First-principles data

[HSEsol] In3N4Y (space group P2_1/m, #11): calculated VBM–CBM gap = 1.48 eV
[PET-OMat-S (machine-learned potential)] AlMoRu2 (space group Fm-3m, #225): isotropic shear modulus μ (Hill approximation) = 72.72 GPa, isotropic Young's modulus in the Voigt–Reuss–Hill (VRH) scheme = 197.9 GPa, c11 = 298.2 GPa, c12 = 206.8 GPa, c44 = 99.29 GPa
[GLLB-SC] 2H-tungsten ditelluride, isolated sheet, 1 layer thick: effective mass of electrons = 0.28 m₀
[PET-MAD-S 1.6 (machine-learned potential)] (0 0 1) FePTa surface (space group Pnma, #62), t_film = 13.7 Å: E_surf = 3.08 J/m^2
[DFT-PBEsol] MnP (manganese phosphide), (100) slab, approx. thickness 10 Å, As instead of the outermost P: WF = 4.71 eV
[DFT-PBEsol] ordered In0.5Al0.5N (space group Cm, #8): calculated VBM–CBM gap = 1.15 eV [measured: In0.5Al0.5N (alloy, wurtzite, P63mc): optical gap = 2.56 eV (film, sputtered on sapphire, degenerate n-type 10^20-10^21 cm-3, Burstein-Moss shifted)]
[DFT-HSE06] MgCdTe2 (space group R3m), V substituting for Cd, under +0.75% of biaxial strain in the (0001) plane ({111} on the underlying cubic axes), 14.3% V: calculated HOMO-LUMO gap = 1.545 eV, total spin magnetic moment of the cell = 3 Bohr magnetons, maximum site-projected spin moment = 2.599 Bohr magnetons
[DFT-PBE] InN3Sc2 (space group I4/mmm, #139), O_{N} center (next to 4 In and 2 Sc), sublattice concentration 1/15: unit-cell parameter a = 3.250 Å, c-axis length = 13.72 Å, avg. dopant–NN distance (6 neighbors) = 2.355 Å, relative change in volume per atom = 0.024 %
[PBE+D3] Cu6P5Sr2 (space group Fmmm, #69), As_{P} center (site 3 of 3), sublattice concentration 1/10: D(E) averaged from about 0.4 eV below to about 0.4 eV above E_F = 0.222 states/eV per atom
[RPBE] ClH3K2Na2 (space group I4/mmm, #139): heat of formation = -0.48 eV per atom
[DFT-PBE] (11-20) C2SiTa surface (space group R3m, #160), t_film = 6.4 Å: average nearest-neighbor distance = 1.894 Å, film thickness measured between the outermost atomic centers = 4.884 Å, minimum nearest-neighbour distance = 1.800 Å
[PBE+D3] InAl2PAs2 (space group Imm2), (100) surface, 8.2 Å film: valence band maximum below the vacuum level = 5.30 eV
[LAK] Pt2CdSn (space group P-6m2), neutral Sn-on-Cd antisite, 32-atom cell: D(E) averaged from about 0.4 eV below to about 0.4 eV above E_F = 0.332 states/eV per atom
[optB88-vdW] NbS2Se2W (space group Cm, #8), isolated sheet, 1 layer thick: cleavage energy = 0.47 J/m^2
[DFT-PBEsol] N3NbTa2 (space group P-62m, #189): D(E) averaged from about 0.2 eV below to about 0.2 eV above E_F = 0.127 states/eV per atom
[DFT (LDA)] Zr3N4 (zirconium(IV) nitride) (space group I4_1/amd, #141), neutral F_{i} center, 28-site supercell: calculated largest gap near E_F = 0.749 eV, calculated HOMO-LUMO gap = 0.000 eV [measured: undoped Zr3N4 (cubic (c-Zr3N4), I-43d): band gap = 1.6 eV]
[HSE06@PBE] S4SnZr, (110) slab, ~8 Å slab cut parallel to the {100} planes of the cubic parent structure: valence band maximum below the vacuum level = 6.76 eV
[DFT-PBE] B4NP3 (space group P-43m, #215): crystallographic density D_x = 3.052 g/cm³, average nearest-neighbor distance = 1.796 Å, unit-cell parameter a = 4.339 Å, average distance from N to its 4 nearest neighbors = 1.708 Å, average distance from P to its 4 nearest neighbors = 1.943 Å
[DFT-PBE] NaTl (sodium thallide), (110) slab, thickness: approx. 8 Å: D(E) averaged from about 0.2 eV below to about 0.2 eV above E_F = 0.669 states/eV per atom
[PET-OMat-S (machine-learned potential)] Al2InN5Sc2 (space group R-3m, #166): c44 = 107.4 GPa, Poisson's ratio (Voigt–Reuss–Hill average) = 0.249
[DFT-PBE] Mo3B2 (space group P4/mbm): unit-cell parameter a = 6.027 Å, c-axis length = 3.162 Å, crystallographic density D_x = 8.949 g/cm³, average nearest-neighbor distance = 2.201 Å, minimum nearest-neighbour distance = 1.922 Å [measured: a = 6, c = 3.1 Å (tetragonal), density = 9 g/cm³ (tetragonal)]
[DFT-PBEsol] MgCd3S2Te2 (space group R3m), (11-20) surface, 10.8 Å film: CBM depth below vacuum = 4.15 eV
[DFT-PBEsol] ZrTiN2 (space group R-3m): D(E) averaged from about 0.4 eV below to about 0.4 eV above E_F = 0.380 states/eV per atom
[HSE06@PBE] (1 0 0) F4GaRb surface (space group I-4m2, #119), t_film = 7.4 Å: CBM depth below vacuum = 3.05 eV